First-principles data

We ran DFT-r2SCAN on an O atom (bonded to 3 Ga; 3.14 Å from the defect) at an O vacancy holding one H (charge -1; as H on metal; the missing O was bonded to 2 In and 1 Zn; nearest metals In at 1.8 Å, In at 1.8 Å, Zn at 2.0 Å, Ga at 3.0 Å and Ga at 3.4 Å) in a-InGaZnO4 model prepared by cooling at 3 K/ps (remark: such values missed their lab check; a learned potential made the glass; metals trap two of the electrons, and in HSE06 such forms are almost never as stable as charge +1) and found that its quadrupole coupling C_Q of ¹⁷O is 6.24 MHz and its field-gradient asymmetry η is 0.63.